First-principles data

## Ru(CH3NC(CH3)NCH2)(Me-amd) adsorbed on Ru/Si-terminated CsCl-type RuSi(110), Me-amd: N,N'-dimethylacetamidinate
rev-vdW-DF2 results
d(Ru_ads–Si_surf), shortest: 2.29 Å
shortest ruthenium-ruthenium bond from adsorbate to surface: 2.67 Å
d(C_ads–Ru_surf), shortest: 2.18 Å
d(N_ads–Ru_surf), shortest: 2.12 Å
maximum Ru-N bond length within the adsorbate: 2.13 Å
maximum C-N bond length within the adsorbate: 1.48 Å